First-principles data

r²SCAN+rVV10 predicts that C6H8ClNO in P21/c has a heat of formation of -0.28 eV atom⁻¹.
r²SCAN+U gives Tl3CuMn2Cl9 in C2/m a heat of formation of -1.28 eV atom⁻¹.
r2SCAN gives PdCu5Al2 in Pbam a heat of formation of -0.29 eV atom⁻¹.
r2SCAN gives CuAu8Si2 in Immm a heat of formation of 0.08 eV atom⁻¹.